formula, case, functional, maximum Hirshfeld spin population (α − β) of one monoatomic oxygen ligand on the central ruthenium, Hirshfeld spin population on each OH ligand
gaseous RuO2(OH)2⁺, "doublet, cation of: dihydroxodioxoruthenium", ωB97X-D3(BJ), 0.65, 0.00